Simulation summary

rev-vdW-DF2 run on orthorhombic Pd2S3 in Pmmn, no. 59 finished: net magnetization = 0.00 μB/atom
r2SCAN run on tetragonal La2MnRuP2O2 in P-4m2, no. 115 (remark: the magnetic order is undecided) finished: net magnetization = 0.27 μB/atom
r2SCAN run on tetragonal Ta2Mo2C3 in P4/nmm, no. 129 finished: formation enthalpy = -0.40 eV per atom
r2SCAN run on BaMn2Ge4As3 in Amm2 (remark: the magnetic order is undecided) finished: net magnetization = 0.06 μB/atom
r2SCAN run on tetragonal Ag2Zn in I4/mmm, no. 139, spin-paired calculation finished: density = 9.68 g cm⁻³, crystal binding energy relative to isolated atoms = 2.43 eV per atom, N(EF) = 0.254 per eV per atom
PBEsol run on LaCoC in P42/mmc, (102) surface, no spin finished: E_vac − EF = 2.61 eV
r2SCAN run on orthorhombic Ti5W3In2 in Pmmm, no. 47 (remark: the magnetic order is undecided) finished: site magnetic moment (max.) = 0.59 μB, saturation magnetisation μ_0M_s = 0.03 T, magnitude of the spin polarization at the Fermi level = 3 %, lowest energy among non-FM spin configurations, referenced to FM = 2 meV per magnetic atom
r2SCAN run on rhombohedral LaGaO2 in R-3m, no. 166 finished: net magnetization = 0.00 μB/atom
r²SCAN+rVV10 run on monoclinic OsSb2O7 in Pc, no. 7 finished: density = 7.55 g cm⁻³, crystal binding energy relative to isolated atoms = 4.74 eV per atom, N(EF) = 0.119 per eV per atom
HSE06 run on orthorhombic CuO in Cccm, no. 66 finished: net magnetization = 0.00 μB/atom
PBEsol run on tetragonal MgNi2Pd9Te2 in P4/mmm, no. 123 finished: site magnetic moment (max.) = 0.91 μB, saturation magnetisation μ_0M_s = 0.00 T, magnitude of the spin polarization at the Fermi level = 0.00 %, lowest energy among non-FM spin configurations, referenced to FM = -5 meV per magnetic atom
r2SCAN run on K3SrF5 in P21/m finished: computed minimum direct band gap = 6.46 eV
r2SCAN run on trigonal CaMgMnN2 in P-3m1, no. 164 finished: net magnetization = 0.00 μB/atom
r²SCAN+rVV10 run on orthorhombic Cs2MgTe2(010) in Ibam, no. 72 finished: valence band maximum below the vacuum level = 3.65 eV
r2SCAN run on orthorhombic Sc2FeRh4AlB2 in Pmc2_1, no. 26 finished: site magnetic moment (max.) = 1.70 μB, saturation magnetisation μ_0M_s = 0.00 T, magnitude of the spin polarization at the Fermi level = 0.00 %, lowest energy among non-FM spin configurations, referenced to FM = -17 meV per magnetic atom
r2SCAN run on monoclinic Ga2HfTaN5 in Pc, no. 7 finished: density = 9.12 g cm⁻³, crystal binding energy relative to isolated atoms = 5.95 eV per atom